WSi2 (space group Immm), neutral W vacancy, under -0.5% of biaxial strain in the (100) plane, 27-atom cell, Si-rich | MACE-MPA-0 (machine-learned potential) | formation energy 1.83 eV
ordered MoS0.5Te1.5 (space group P3m1), neutral S self-interstitial, 24-atom cell | rev-vdW-DF2 | largest shift of a host atom 1.573 Å
orthorhombic ZnCl2, (010)-oriented surface, 15.6 Å film | PBEsol | electron affinity 4.01 eV
CoCl2 (space group P-3m1), sheet, 1 layer | LDA | work function 6.23 eV